First-principles data

Crystal	Symmetry	Case	Theory	Remark	Result
wurtzite MgSe	P63mc	-	PBEsol	-	Voigt–Reuss–Hill shear modulus 14.43 GPa; Young's modulus (Voigt–Reuss–Hill average) 39.35 GPa; C11 69.12 GPa; C12 41.16 GPa; C13 35.81 GPa
Cs₂Se	Fdd2	-	PBEsol	-	computed band-gap energy 1.91 eV
V10Ge3Si3	P-62m	-	PBE	doubtful: it includes the strain energy of another functional's geometry	formation energy from the elements -0.41 eV per atom
Cu₂GaAl₂	P3m1	at 2 gigapascals	PBEsol	-	lattice parameter a 4.077 Å; c 4.936 Å; volumetric mass density 5.862 g/cm^3; mean NN distance 2.435 Å; shortest bond length from Al to its first coordination sphere 2.430 Å; longest Al–X distance (X = first-shell neighbor) 2.928 Å